DFT results

Within DFT (PBEsol), Cs2TaOI5 (I4mm) is found to have a formation energy from the elements of -1.45 eV/atom.

Si4H11NO2Te (Pmn21, No. 31) was studied in MACE-MPA-0+D3(BJ) (machine-learned potential) (remark: doubtful: it relaxed to a cell whose proportions differ from the given one's by over 8%), where its formation energy from the elements equals -0.16 eV/atom.

Within r2SCAN meta-GGA, Y2CN2O2 (P63/mmc, No. 194) is found to have a formation energy from the elements of -2.47 eV/atom.

Within SCAN+rVV10, Pt3Se2 (R32, No. 155) is found to have a formation energy from the elements of -0.13 eV/atom.